First-principles data

[HSEsol] TiSnBa₂O₆ (No. 25), on the lattice of Sr2SnTiO6: computed smallest direct gap = 3.997 eV